[LDA] PbRuTeO6 [P312, no. 149], under biaxial strain of +2% in the (0001) plane, other dimensions fixed: net magnetization = 0.22 μ_B/atom